Formula, Case, Theory, Remark, "Activation energy of the defect's diffusivity (charge +1, 100 to 400 °C) [eV]", "Log10 of the diffusivity's Arrhenius prefactor in cm²/s (charge +1, 100 to 400 °C)"
hydrogen interstitial defect in amorphous In-Ga-Zn oxide of metal composition In:Ga:Zn = 3:1:2, realization no. 6 of the 168-atom cell, HISS + transition-state theory with r2SCAN prefactors, "a learned potential made the glass; the activation energy is too high, to judge by measurements; the highest saddle's energy is only estimated; corrected for the glass's own relaxation", 1.15, -1.6